Calculated properties

transition-state theory on RPBE//r2SCAN+rVV10 run on clean (001) facet of m-ZrO2, etch step PF3(g) → F (on 2 Zr) + PF2 (on 1 O and 1 Zr), with the surface's Zr-O parted (PF3 breaking its P-F bond), 1.07 nm² slab cell (remark: not checked against measurements; the surface is metastable, as it has a lower form) finished: log10 of the rate of crossing the barrier in s⁻¹ (from the gas at 1 Torr, per free site, 600 °C) = -1.3
transition-state theory on HSE06-D3(BJ)//r2SCAN+rVV10 with a ωB97M-V cluster correction run on F-Ge(110) surface with each top Ge atom singly terminated, etch step (*Ge)(*GeF)2GeF + H2O(g) → (*Ge)(*GeF)GeF(OH) + *GeHF (H2O breaking the Ge-Ge chain bond), A_cell = 1.36 nm² (remark: r2SCAN+rVV10 missed its lab check on barriers) finished: log10 of the rate of crossing the barrier in s⁻¹ (from the gas at 1 Torr, per free site, 25 °C) = -20.8, log10 of the rate of crossing the barrier in s⁻¹ (from the gas at 1 Torr, per free site, 250 °C) = -11.2, log10 of the rate of crossing the barrier in s⁻¹ (from the gas at 1 Torr, per free site, 600 °C) = -6.0, log10 of the rate constant of crossing the barrier in s⁻¹ (from the adsorbed state, 25 °C) = -17.4, log10 of the rate constant of crossing the barrier in s⁻¹ (from the adsorbed state, 250 °C) = -4.7, log10 of the rate constant of crossing the barrier in s⁻¹ (from the adsorbed state, 600 °C) = 2.0
transition-state theory on RPBE//r2SCAN+rVV10 run on H-terminated Si(001)-(2×1), reaction CH3(g) + H* → CH4(g) (abstraction by a radical) at a surface Ge atom next to Ge, A_cell = 2.36 nm² (remark: r2SCAN+rVV10 missed its lab check on barriers) finished: log10 of the rate of crossing the barrier in s⁻¹ (from the gas at 1 Torr, per free site, 400 °C) = 3.7, log10 of the rate of crossing the barrier in s⁻¹ (from the gas at 1 Torr, per free site, 600 °C) = 4.0, log10 of the rate of crossing the barrier in s⁻¹ (from the gas at 1 Torr, per free site, 800 °C) = 4.2, log10 of the rate of crossing the barrier in s⁻¹ (from the gas at 1 Torr, per free site, 1000 °C) = 4.4
transition-state theory on rev-vdW-DF2//r2SCAN+rVV10 run on amorphous HfO2 with 6.7 F per nm², ligand transfer F* + Ga(CH3)3 → CH3* + GaF(CH3)2, which hands CH3 to a top Hf atom (originally bonded to 5 F and 1 O), 1.19 nm² cell (remark: r2SCAN+rVV10 missed its lab check on barriers; a higher saddle may lie on the way; a lower path may exist; one patch of a glass that a learned potential made; the barrier may be largely the molecule's release from another site; the products lie above the transition state; the saddle may be that of another motion; the surface is metastable, as it has a lower form) finished: log10 of the rate of crossing the barrier in s⁻¹ (from the gas at 1 Torr, per free site, 150 °C) = -9.2, log10 of the rate of crossing the barrier in s⁻¹ (from the gas at 1 Torr, per free site, 250 °C) = -7.4, log10 of the rate of crossing the barrier in s⁻¹ (from the gas at 1 Torr, per free site, 350 °C) = -6.1, log10 of the rate constant of crossing the barrier in s⁻¹ (from the adsorbed state, 150 °C) = -2.9, log10 of the rate constant of crossing the barrier in s⁻¹ (from the adsorbed state, 250 °C) = 0.4, log10 of the rate constant of crossing the barrier in s⁻¹ (from the adsorbed state, 350 °C) = 2.6
transition-state theory on HSE06-D3(BJ)//r2SCAN+rVV10 run on α-cristobalite SiO2(101) with a single-silanol density of 4.9 nm⁻², reaction O-B(OMe)2* + H2O → O-B(OH)(OMe)* + MeOH (co-reactant's ligand exchange; following O-H* + B(OMe)3 → O-B(OMe)2* + MeOH; the grafted B is bonded to one O of the surface), A_cell = 1.63 nm² (remark: r2SCAN+rVV10 missed its lab check on barriers; a higher saddle may lie on the way; the products lie above the transition state) finished: log10 of the rate of crossing the barrier in s⁻¹ (from the gas at 1 Torr, per free site, 100 °C) = -0.5, log10 of the rate of crossing the barrier in s⁻¹ (from the gas at 1 Torr, per free site, 200 °C) = -0.3, log10 of the rate of crossing the barrier in s⁻¹ (from the gas at 1 Torr, per free site, 300 °C) = -0.1, log10 of the rate of crossing the barrier in s⁻¹ (from the gas at 1 Torr, per free site, 400 °C) = 0.0, log10 of the rate constant of crossing the barrier in s⁻¹ (from the adsorbed state, 100 °C) = 1.3, log10 of the rate constant of crossing the barrier in s⁻¹ (from the adsorbed state, 200 °C) = 3.4
transition-state theory on r2SCAN+rVV10 run on otherwise H-passivated Si(001)-2×1 surface, reaction SiCl4(g) → SiCl3* + Cl* (dissociative adsorption) at neighbouring atoms of two dimers in one row (bare Si and bare Si), in-plane supercell area 2.36 nm² (remark: this method missed its lab check on barriers) finished: log10 of the rate of crossing the barrier in s⁻¹ (from the gas at 1 Torr, per free site, 400 °C) = 0.8, log10 of the rate of crossing the barrier in s⁻¹ (from the gas at 1 Torr, per free site, 600 °C) = 1.2, log10 of the rate of crossing the barrier in s⁻¹ (from the gas at 1 Torr, per free site, 800 °C) = 1.4, log10 of the rate of crossing the barrier in s⁻¹ (from the gas at 1 Torr, per free site, 1000 °C) = 1.6, log10 of the rate constant of crossing the barrier in s⁻¹ (from the adsorbed state, 400 °C) = 9.1, log10 of the rate constant of crossing the barrier in s⁻¹ (from the adsorbed state, 600 °C) = 9.9
transition-state theory on r2SCAN+rVV10 run on hydroxylated alpha-Al2O3 (0001) surface with 15.3 bridging OH groups per square nanometre, reaction O-AlH2(NEtMe2)* + H2O → O-AlH(OH)(NEtMe2)* + H2 (co-reactant's ligand exchange; following O-H* + AlH3(NEtMe2) → O-AlH2(NEtMe2)* + H2; the grafted Al is bonded to one O and one OH of the surface), in-plane supercell area 1.37 nm² (remark: this method missed its lab check on barriers; other bonds change too) finished: log10 of the rate of crossing the barrier in s⁻¹ (from the gas at 1 Torr, per free site, 200 °C) = 4.9, log10 of the rate of crossing the barrier in s⁻¹ (from the gas at 1 Torr, per free site, 300 °C) = 4.6, log10 of the rate of crossing the barrier in s⁻¹ (from the gas at 1 Torr, per free site, 400 °C) = 4.4, log10 of the rate constant of crossing the barrier in s⁻¹ (from the adsorbed state, 100 °C) = 6.5, log10 of the rate constant of crossing the barrier in s⁻¹ (from the adsorbed state, 200 °C) = 7.9, log10 of the rate constant of crossing the barrier in s⁻¹ (from the adsorbed state, 300 °C) = 8.8
transition-state theory on RPBE//r2SCAN+rVV10 run on bare GaAs(110), etch step *AsH + HCl(g) → Cl (on 1 Ga) + *AsH-H (HCl splitting its H-Cl bond; once the site has reacted with 1 HCl), 1.35 nm² cell (remark: not checked against measurements; a barrierless path may exist) finished: log10 of the rate of crossing the barrier in s⁻¹ (from the gas at 1 Torr, per free site, 250 °C) = -2.6, log10 of the rate of crossing the barrier in s⁻¹ (from the gas at 1 Torr, per free site, 600 °C) = -0.3, log10 of the rate constant of crossing the barrier in s⁻¹ (from the adsorbed state, 25 °C) = 0.7, log10 of the rate constant of crossing the barrier in s⁻¹ (from the adsorbed state, 250 °C) = 6.0
transition-state theory on RPBE//r2SCAN+rVV10 run on α-AlF3(01-12) with one added AlF3 unit, ligand transfer F* + BCl3 → Cl* + BFCl2, which hands Cl to the added Al atom (originally bonded to 5 F; already with 1 Cl in place of as many F), 1.92 nm² cell (remark: r2SCAN+rVV10 missed its lab check on barriers; a higher saddle may lie on the way; the barrier may be largely the molecule's release from another site; the saddle may be that of another motion) finished: log10 of the rate of crossing the barrier in s⁻¹ (from the gas at 1 Torr, per free site, 150 °C) = -15.8, log10 of the rate of crossing the barrier in s⁻¹ (from the gas at 1 Torr, per free site, 250 °C) = -12.5, log10 of the rate of crossing the barrier in s⁻¹ (from the gas at 1 Torr, per free site, 350 °C) = -10.2
transition-state theory on HSE06-D3(BJ)//r2SCAN+rVV10 run on β-Si3N4(0001) with 6.0 NH2 and 6.0 NH per nm², reaction N-H* + InCp → N-In* + CpH (first ligand exchange), 1.50 nm² cell (remark: r2SCAN+rVV10 missed its lab check on barriers; the products lie above the transition state) finished: log10 of the rate of crossing the barrier in s⁻¹ (from the gas at 1 Torr, per free site, 100 °C) = -6.7, log10 of the rate of crossing the barrier in s⁻¹ (from the gas at 1 Torr, per free site, 200 °C) = -5.0, log10 of the rate of crossing the barrier in s⁻¹ (from the gas at 1 Torr, per free site, 300 °C) = -3.9, log10 of the rate of crossing the barrier in s⁻¹ (from the gas at 1 Torr, per free site, 400 °C) = -3.1, log10 of the rate constant of crossing the barrier in s⁻¹ (from the adsorbed state, 100 °C) = -2.2, log10 of the rate constant of crossing the barrier in s⁻¹ (from the adsorbed state, 200 °C) = 0.8
transition-state theory on RPBE//r2SCAN+rVV10 run on (010) surface of fluorinated β-Ga2O3, 11.6 F atoms/nm², ligand transfer F* + PCl3 → Cl* + PFCl2, which hands Cl to a top Ga atom (originally bonded to 3 F and 2 O), 1.37 nm² slab cell (remark: r2SCAN+rVV10 missed its lab check on barriers; the surface is metastable, as it has a lower form) finished: log10 of the rate of crossing the barrier in s⁻¹ (from the gas at 1 Torr, per free site, 150 °C) = -12.7, log10 of the rate of crossing the barrier in s⁻¹ (from the gas at 1 Torr, per free site, 250 °C) = -10.1, log10 of the rate of crossing the barrier in s⁻¹ (from the gas at 1 Torr, per free site, 350 °C) = -8.3
transition-state theory on RPBE//r2SCAN+rVV10 run on bare Pd(111), reaction NH3 → NH2* + H* (dissociative adsorption), 1.05 nm² cell (remark: r2SCAN+rVV10 missed its lab check on barriers; its electronic state is in doubt) finished: log10 of the rate of crossing the barrier in s⁻¹ (from the gas at 1 Torr, per free site, 200 °C) = -8.0, log10 of the rate of crossing the barrier in s⁻¹ (from the gas at 1 Torr, per free site, 300 °C) = -6.1, log10 of the rate of crossing the barrier in s⁻¹ (from the gas at 1 Torr, per free site, 400 °C) = -4.7, log10 of the rate constant of crossing the barrier in s⁻¹ (from the adsorbed state, 100 °C) = -5.7, log10 of the rate constant of crossing the barrier in s⁻¹ (from the adsorbed state, 200 °C) = -1.8, log10 of the rate constant of crossing the barrier in s⁻¹ (from the adsorbed state, 300 °C) = 0.8
transition-state theory on RPBE//r2SCAN+rVV10 run on clean Cu(111), reaction MoF6 → MoF5* + F* (dissociative adsorption), in-plane supercell area 0.88 nm² (remark: r2SCAN+rVV10 missed its lab check on barriers; a higher saddle may lie on the way; its electronic state is in doubt; the path was followed in a higher electronic state) finished: log10 of the rate of crossing the barrier in s⁻¹ (from the gas at 1 Torr, per free site, 100 °C) = -22.5, log10 of the rate of crossing the barrier in s⁻¹ (from the gas at 1 Torr, per free site, 200 °C) = -17.4, log10 of the rate of crossing the barrier in s⁻¹ (from the gas at 1 Torr, per free site, 300 °C) = -14.1, log10 of the rate of crossing the barrier in s⁻¹ (from the gas at 1 Torr, per free site, 400 °C) = -11.7
transition-state theory on ωB97M-V//r2SCAN+rVV10 run on β-ZrF4(100) carrying one extra ZrF4 formula unit, ligand transfer F* + AlCl(CH3)2 → Cl* + AlF(CH3)2, which hands Cl to the added Zr atom (originally bonded to 6 F; already with 1 Cl in place of as many F), 1.54 nm² slab cell (remark: r2SCAN+rVV10 missed its lab check on barriers; a lower path may exist; the products lie above the transition state) finished: log10 of the rate of crossing the barrier in s⁻¹ (from the gas at 1 Torr, per free site, 350 °C) = 4.1, log10 of the rate constant of crossing the barrier in s⁻¹ (from the adsorbed state, 150 °C) = 1.8, log10 of the rate constant of crossing the barrier in s⁻¹ (from the adsorbed state, 250 °C) = 3.9, log10 of the rate constant of crossing the barrier in s⁻¹ (from the adsorbed state, 350 °C) = 5.3
transition-state theory on RPBE//r2SCAN+rVV10 run on H-passivated InN(0001), reaction Al(CH3)3(g) + H* → Al(CH3)2* + CH4(g) (exchange with a surface group; the molecule's C atom bonds to the surface group's H atom, and the rest of the molecule stays on the surface) at a surface In atom, 75% H coverage of the top-layer atoms, lateral cell area 1.30 nm² (remark: not checked against measurements; a carrier lies partly on the slab's underside; the barrier may be largely the molecule's release from another site) finished: log10 of the rate of crossing the barrier in s⁻¹ (from the gas at 1 Torr, per free site, 400 °C) = -7.6, log10 of the rate of crossing the barrier in s⁻¹ (from the gas at 1 Torr, per free site, 550 °C) = -6.2, log10 of the rate of crossing the barrier in s⁻¹ (from the gas at 1 Torr, per free site, 700 °C) = -5.3
transition-state theory on HSE06-D3(BJ)//r2SCAN+rVV10 run on bare WO3(001) in the monoclinic phase, reaction NH3 → NH2* + H* (dissociative adsorption), in-plane supercell area 1.08 nm² (remark: r2SCAN+rVV10 missed its lab check on barriers; the saddle may be that of another motion) finished: log10 of the rate of crossing the barrier in s⁻¹ (from the gas at 1 Torr, per free site, 400 °C) = -4.1, log10 of the rate constant of crossing the barrier in s⁻¹ (from the adsorbed state, 100 °C) = -15.2, log10 of the rate constant of crossing the barrier in s⁻¹ (from the adsorbed state, 200 °C) = -9.2, log10 of the rate constant of crossing the barrier in s⁻¹ (from the adsorbed state, 300 °C) = -5.3, log10 of the rate constant of crossing the barrier in s⁻¹ (from the adsorbed state, 400 °C) = -2.5
transition-state theory on r2SCAN+rVV10 run on clean InAs(110) surface, reaction Sb(CH3)3(g) → Sb(CH3)2* + CH3* (dissociative adsorption; Sb(CH3)2 goes to the As atom and CH3 to the In atom) at two bonded surface atoms (bare In and bare As), in-plane supercell area 1.57 nm² (remark: this method missed its lab check on barriers; a higher saddle may lie on the way) finished: log10 of the rate of crossing the barrier in s⁻¹ (from the gas at 1 Torr, per free site, 400 °C) = -6.8, log10 of the rate of crossing the barrier in s⁻¹ (from the gas at 1 Torr, per free site, 550 °C) = -5.4, log10 of the rate of crossing the barrier in s⁻¹ (from the gas at 1 Torr, per free site, 700 °C) = -4.3, log10 of the rate constant of crossing the barrier in s⁻¹ (from the adsorbed state, 400 °C) = -1.7, log10 of the rate constant of crossing the barrier in s⁻¹ (from the adsorbed state, 550 °C) = 0.9, log10 of the rate constant of crossing the barrier in s⁻¹ (from the adsorbed state, 700 °C) = 2.7
transition-state theory on HSE06-D3(BJ)//r2SCAN+rVV10 with a CCSD(T) cluster correction run on 4H-SiC(0001):H (1 H per top Si), etch step (*C)3Si• + CF4(g) → (*C)3SiF + CF3(g) (the dangling bond taking F from CF4), A_cell = 0.98 nm² (remark: this method missed its lab check on barriers; on the hexagonally stacked one of this polytype's two terraces; semilocal DFT tends to lower or remove radicals' barriers) finished: log10 of the rate of crossing the barrier in s⁻¹ (from the gas at 1 Torr, per free site, 25 °C) = -21.2, log10 of the rate of crossing the barrier in s⁻¹ (from the gas at 1 Torr, per free site, 250 °C) = -10.6, log10 of the rate of crossing the barrier in s⁻¹ (from the gas at 1 Torr, per free site, 600 °C) = -4.8, log10 of the rate constant of crossing the barrier in s⁻¹ (from the adsorbed state, 25 °C) = -12.9
transition-state theory on rev-vdW-DF2//r2SCAN+rVV10 run on SnO2(110) (rutile, P4_2/mnm, clean surface), etch step CH2F2(g) → CH2F (on 1 O and 1 Sn) + F (on 1 Sn) (CH2F2 breaking its C-F bond), A_cell = 1.29 nm² (remark: not checked against measurements; sensitive to the slab's thickness) finished: log10 of the rate of crossing the barrier in s⁻¹ (from the gas at 1 Torr, per free site, 25 °C) = -5.2, log10 of the rate of crossing the barrier in s⁻¹ (from the gas at 1 Torr, per free site, 250 °C) = -2.6, log10 of the rate of crossing the barrier in s⁻¹ (from the gas at 1 Torr, per free site, 600 °C) = -0.9, log10 of the rate constant of crossing the barrier in s⁻¹ (from the adsorbed state, 25 °C) = -4.9, log10 of the rate constant of crossing the barrier in s⁻¹ (from the adsorbed state, 250 °C) = 2.5, log10 of the rate constant of crossing the barrier in s⁻¹ (from the adsorbed state, 600 °C) = 6.5
transition-state theory on rev-vdW-DF2//r2SCAN+rVV10 run on monolayer h-BN, reaction H2O → OH* + H* (dissociative adsorption), 1.35 nm² cell (remark: r2SCAN+rVV10 missed its lab check on barriers) finished: log10 of the rate of crossing the barrier in s⁻¹ (from the gas at 1 Torr, per free site, 100 °C) = -15.6, log10 of the rate of crossing the barrier in s⁻¹ (from the gas at 1 Torr, per free site, 200 °C) = -11.9, log10 of the rate of crossing the barrier in s⁻¹ (from the gas at 1 Torr, per free site, 300 °C) = -9.5, log10 of the rate of crossing the barrier in s⁻¹ (from the gas at 1 Torr, per free site, 400 °C) = -7.8, log10 of the rate constant of crossing the barrier in s⁻¹ (from the adsorbed state, 100 °C) = -8.7
transition-state theory on rev-vdW-DF2//r2SCAN+rVV10 run on bare MgO(100), ligand transfer O* + POCl3 → O-POCl2* + Cl*, which hands Cl to a top Mg atom (originally bonded to 5 O), 1.41 nm² cell (remark: not checked against measurements; a lower path may exist) finished: log10 of the rate of crossing the barrier in s⁻¹ (from the gas at 1 Torr, per free site, 150 °C) = 2.8, log10 of the rate of crossing the barrier in s⁻¹ (from the gas at 1 Torr, per free site, 250 °C) = 2.5, log10 of the rate of crossing the barrier in s⁻¹ (from the gas at 1 Torr, per free site, 350 °C) = 2.2, log10 of the rate constant of crossing the barrier in s⁻¹ (from the start of the path, 150 °C) = 8.6, log10 of the rate constant of crossing the barrier in s⁻¹ (from the start of the path, 250 °C) = 9.3, log10 of the rate constant of crossing the barrier in s⁻¹ (from the start of the path, 350 °C) = 9.8
transition-state theory on r2SCAN+rVV10 run on clean AlSb(110) surface, reaction H2O(g) → OH* + H* (dissociative adsorption; OH goes to the Al atom and H to the Sb atom) at two bonded surface atoms (bare Al and bare Sb), in-plane supercell area 1.61 nm² (remark: this method missed its lab check on barriers) finished: log10 of the rate of crossing the barrier in s⁻¹ (from the gas at 1 Torr, per free site, 400 °C) = 4.1, log10 of the rate of crossing the barrier in s⁻¹ (from the gas at 1 Torr, per free site, 550 °C) = 3.9, log10 of the rate of crossing the barrier in s⁻¹ (from the gas at 1 Torr, per free site, 700 °C) = 3.8, log10 of the rate constant of crossing the barrier in s⁻¹ (from the adsorbed state, 400 °C) = 5.9, log10 of the rate constant of crossing the barrier in s⁻¹ (from the adsorbed state, 550 °C) = 7.3, log10 of the rate constant of crossing the barrier in s⁻¹ (from the adsorbed state, 700 °C) = 8.2
transition-state theory on HSE06-D3(BJ)//r2SCAN+rVV10 run on adsorbate-free Ge(001)-(2×1), reaction SiHCl3(g) → SiCl3* + H* (dissociative adsorption; SiCl3 goes to the Sn atom and H to the Ge atom) at the two atoms of one dimer (bare Ge and bare Sn), in-plane supercell area 2.56 nm² (remark: r2SCAN+rVV10 missed its lab check on barriers) finished: log10 of the rate of crossing the barrier in s⁻¹ (from the gas at 1 Torr, per free site, 300 °C) = -1.8, log10 of the rate of crossing the barrier in s⁻¹ (from the gas at 1 Torr, per free site, 400 °C) = -1.3, log10 of the rate of crossing the barrier in s⁻¹ (from the gas at 1 Torr, per free site, 500 °C) = -1.0, log10 of the rate constant of crossing the barrier in s⁻¹ (from the adsorbed state, 300 °C) = 4.3, log10 of the rate constant of crossing the barrier in s⁻¹ (from the adsorbed state, 400 °C) = 5.4, log10 of the rate constant of crossing the barrier in s⁻¹ (from the adsorbed state, 500 °C) = 6.2
transition-state theory on rev-vdW-DF2//r2SCAN+rVV10 run on clean GaAs(110) surface, reaction AsH3(g) → AsH2* + H* (dissociative adsorption; AsH2 goes to the Ga atom and H to the Sb atom) at two bonded surface atoms (bare Ga and bare Sb), in-plane supercell area 1.35 nm² (remark: r2SCAN+rVV10 missed its lab check on barriers) finished: log10 of the rate of crossing the barrier in s⁻¹ (from the gas at 1 Torr, per free site, 400 °C) = -1.2, log10 of the rate of crossing the barrier in s⁻¹ (from the gas at 1 Torr, per free site, 550 °C) = -0.4, log10 of the rate of crossing the barrier in s⁻¹ (from the gas at 1 Torr, per free site, 700 °C) = 0.2, log10 of the rate constant of crossing the barrier in s⁻¹ (from the adsorbed state, 400 °C) = 5.9, log10 of the rate constant of crossing the barrier in s⁻¹ (from the adsorbed state, 550 °C) = 7.2, log10 of the rate constant of crossing the barrier in s⁻¹ (from the adsorbed state, 700 °C) = 8.1